orthorhombic Fe7CoB4 in Amm2, neutral antisite cobalt on the boron sublattice (Co(B)), 36-atom cell, from the pure elements by hybrid DFT (HSE06) (remark: doubtful: it includes the strain energy of another functional's geometry) -> defect formation enthalpy ΔH_f 1.64 eV
trigonal Sn3Si11C2 in P3m1 by PET-MAD-S 1.6 (machine-learned potential) -> ΔE_f 0.36 eV/atom
rhombohedral NaYTl2Cl6(11-20) in R-3, 15.0 Å film by hybrid DFT (HSE06) -> mean NN distance 2.716 Å, slab thickness between the outermost nuclei 14.12 Å, shortest interatomic distance 2.532 Å
SrZn3 in C2/m, Al substituting for Zn (site 3 of 3), 1 in 27 by DFT-PBEsol -> substitution energy -0.15 eV
tetragonal TaCoCuAl in P4mm, gold substituting for cobalt (Au(Co)), 1 in 8 by TM -> density of states N(E) averaged over approximately E_F ± 0.4 eV 0.641 states/eV per atom
2H-WSe2, germanium substituting for tungsten (Ge(W)), 1 in 18 by r2SCAN+D3(BJ) -> calculated largest gap near E_F 0.352 eV, calculated energy gap between occupied and unoccupied states 0.153 eV; vs observed: undoped WSe2 (P63/mmc): band gap = 1.2 eV (indirect)
Zr2Ir3In2 in R-3m, neutral Zr vacancy, 28-atom cell by DFT (r2SCAN) -> density of states N(E) averaged over approximately E_F ± 0.4 eV 0.404 states/eV per atom
tetragonal BaNiZnAs2(100) in I-4m2, 8.2 Å film by DFT (r2SCAN) -> density of states N(E) averaged over approximately E_F ± 0.2 eV 0.529 states/eV per atom